a (10-10)-oriented CaTa2N3 surface [P6_3/mcm] was studied in DFT-r2SCAN, where its surface energy per unit area equals 1.69 J m⁻².
The (001) surface of Cu2Sn [P4/nmm] was studied in r2SCAN+rVV10, where its surface energy per unit area equals 0.97 J m⁻².